AlZn4Ca2Si3 (space group P-4m2, No. 115) | r2SCAN | bulk modulus: 75 GPa
NiPS4 (space group C2/m, No. 12) | r2SCAN+rVV10 | bulk modulus: 48 GPa
Ga2CuPd2La (space group Cmmm, No. 65) | r2SCAN | bulk modulus: 116 GPa
AuAgLaCa (space group F-43m, No. 216) | r2SCAN | bulk modulus: 59 GPa